ScPtPdIn (F-43m, No. 216) / r²SCAN+rVV10 / cell volume per atom: 17.2 Å³ per atom
Ca2PF (Pmmn, No. 59), ε_biax = +2% in the (001) plane / rVV10 / cell volume per atom: 21.7 Å³ per atom